Computed values

RPBE predicts that an O dangling bond (backed by one Si) near the interface of SiO2 on the polar faces of 4H-SiC (3.3 Å into the amorphous SiO2 from interface 1, the Si face, (0001), of 4H-SiC against SiO2, total charge 0, reaction: O-H + H′2 → O-H′ + HH′) (remark: one path at one site in one model; the same calculation in HSE06 missed its lab check) has an energy of the initial state with respect to a lone neutral passivated site and a free H2 molecule of 0.38 eV, a transition-state energy relative to the isolated neutral passivated site and gas-phase H2 of 3.47 eV and an energy of the final state with respect to the neutral passivated site alone and a free H2 molecule of 0.35 eV.